Calculated properties

Crystal, Symmetry, Case, Method, Remark, Calculated energy gap [eV]
Ag2CuAsSe4, C2, -, PBEsol, -, 0.00
La2LuNbO7, "Ama2, #40", -, HSE06, -, 4.59
VOF3, "Cmc2_1, #36", -, PBEsol+DMFT, -, 3.64
TaMoS2Se2, "Pmc2_1, #26", "2D sheet, N = 2 layers", SG4, -, 0.00
SbP5, "P2_1/m, #11", "(001) slab, 10.8 Å thin film", SG4, doubtful: the gap is so narrow that the bands may be crossed or inverted, 0.11
SrAg2In5, -, "(010) film, about 12 Å thick (on the ordered crystal's own axes), with Ga for the outermost In", HSE03, -, 0.00
Ir3Co, -, "(100)-oriented film, approximately 8 Å thick, with Ni on the outermost Co sites", HSE06, -, 0.00
Pt2AuAg8, C2/m, "(100) surface, 21.0 Å film", r²SCAN, -, 0.00